bare amorphous Al2O3, etch step CF4(g) → CF3 (on 1 Al and 1 O) + F (on 1 Al) (CF4 breaking its C-F bond), 1.11 nm² cell | r²SCAN+rVV10 (remark: one patch of a glass that a learned potential made) | fluorine–carbon separation in the transition state for the bond that breaks: 1.95 Å | lower limit for the imaginary reaction-coordinate frequency of the activated complex: 295 cm^-1